DFT results

Cu self-diffusion along the Σ7 (321)[-111] symmetric tilt grain boundary in fcc Cu was studied in r2SCAN (remark: this method missed its lab check), where its formation energy of the Cu vacancy equals 0.35 eV and its formation energy of the Cu self-interstitial equals 0.49 eV.